r2SCAN+rVV10 run on fluorinated m-ZrO2(-111) with 18.0 F/nm², top Zr atom (originally bonded to 6 F; already out on the surface, 6.4 Å from its lattice site) carrying 2 OiPr (the surface has 2 F fewer), with surface reconstruction, 1.33 nm² surface cell (remark: includes a rearrangement of the surface; the surface has many rebuilt forms, and lower ones may exist; the surface is metastable, as it has a lower form) finished: Bader charge of the Zr atom = 2.72 e, total Bader charge of the ligands = -1.10 e, outward displacement of the Zr atom = -1.28 Å, length of the Zr atom's shortest bond to the surface = 2.13 Å, number of the Zr atom's remaining bonds to the surface = 3
DFT (r2SCAN) run on bixbyite lanthanum sesquioxide, point defect Zr(La), Wyckoff 8a site, 6-fold coordinated by O, mean neighbour distance 2.45 Å (remark: this charge state isn't settled) finished: Bader charge of the Zr atom (defect charge +1) = 2.65 e, Bader charge of the Zr atom (defect charge -1) = 1.99 e